First-principles data

formula	space group	system	theory	remark	surface energy [J m⁻²]
ordered Hf0.5Ti0.5N(11-20)	P63/mmc, No. 194	6.1 Å slab	r2SCAN	-	2.7
BiIn(11-20)	P-6m2, No. 187	8.6 Å slab	PBEsol	-	0.4
ScAg2InO4	P-3m1	(11-20) surface, 8.1 Å film	LDA	doubtful: it includes the strain energy of another functional's geometry	1.3
ordered In0.75Al0.25P(11-20)	R-3m, No. 166	7.6 Å slab	MS-PBEl	doubtful: it includes the strain energy of another functional's geometry	0.4
ClO3PbV(001)	Pnma, No. 62	10.7 Å slab	PBEsol	-	0.2
MoSbTi2(110)	P4/mmm, No. 123	4.8 Å slab	PBEsol	-	1.3
Au4Cu4In	I4/m	(100) surface, 4.0 Å film	HSE06	doubtful: it includes the strain energy of another functional's geometry	1.1
Sc2Pt2Ga3Al	Cm	(010) surface, 6.3 Å film	SevenNet-0 (machine-learned potential)	-	1.2
BaCu(11-20)	R-3m, No. 166	6.6 Å slab	r²SCAN+SOC	doubtful: it includes the strain energy of another functional's geometry	0.5
Rb2ReCl6	Fm-3m	(111) surface, 11.5 Å film	PBEsol	not the ground state	0.1
C2GeV4Zn(11-20)	P-6m2, No. 187	4.4 Å slab	HSE06	doubtful: it includes the strain energy of another functional's geometry	2.5
Ag7Cu3(010)	Amm2, No. 38	7.9 Å slab	BEEF-vdW	doubtful: it includes the strain energy of another functional's geometry	0.9
ZrTiN2	I41/amd	(001) surface, 10.9 Å film	r2SCAN	-	1.5
Ni3V2(100)	Cmcm, No. 63	6.3 Å slab	HSE06	doubtful: it includes the strain energy of another functional's geometry	2.1
beta-USi2	P6/mmm	(11-20) surface, 10.0 Å film	HSE06	doubtful: it includes the strain energy of another functional's geometry	0.8
Pb3SnO6	R-3	(11-20) surface, 8.9 Å film	PBEsol	-	0.8
Sc4Rh2AuCu	R-3m	(10-10) surface, 6.6 Å film	PET-MAD-S 1.6 (machine-learned potential)	-	1.6
Ag3Al3Cu2(11-20)	R3m, No. 160	4.2 Å slab	PET-MAD-S 1.6 (machine-learned potential)	-	1.2
perovskite LaO3Ti(100)	Pnma, No. 62	8.4 Å slab	HSE06	doubtful: it includes the strain energy of another functional's geometry	1.0
RhSbY(110)	F-43m, No. 216	9.1 Å slab	N12	-	1.1
La3N6Ta2(101)	I4/mmm, No. 139	4.0 Å slab	optB88-vdW	doubtful: it includes the strain energy of another functional's geometry	1.4
Cd2SeTe	Pmn21	(100) surface, 4.5 Å film	r2SCAN	-	0.3
Co2TaTi(110)	P4/mmm, No. 123	8.0 Å slab	EAM (force field)	-	1.9
LaPdZnGe2	I-4m2	(100) surface, 4.2 Å film	HSE06	doubtful: it includes the strain energy of another functional's geometry	1.2
InGa4PAs4	R3m	(11-20) surface, 6.0 Å film	HSE06	-	0.7
Ti2N2S	Cmc21	(010) surface, 5.9 Å film	PBEsol	-	1.3
Ni3Sr2(10-10)	P-3m1, No. 164	10.5 Å slab	PET-OMat-S (machine-learned potential)	-	0.9
LaPd2GeSb	P4/nmm	(110) surface, 8.9 Å film	r2SCAN	-	1.1
Cl3CsPd(110)	Ibam, No. 72	8.3 Å slab	r2SCAN	-	0.2
Cu2GeMgSe4(100)	I-42m, No. 121	5.7 Å slab	HSE06	-	0.4
Ag2Au3Zn2(001)	C2/m, No. 12	18.9 Å slab	PBEsol	-	1.4
CaCu4Zn4(101)	I4/m, No. 87	7.6 Å slab	LDA	doubtful: it includes the strain energy of another functional's geometry	1.4